Computed values

Calculations on the gas-phase dissociation Si(nBu)Cl3 → Si(nBu)Cl2 + Cl with ωB97M-V//ωB97X-D3(BJ) (remark: not checked against measurements) yield a dissociation energy at 0 K of 4.89 eV.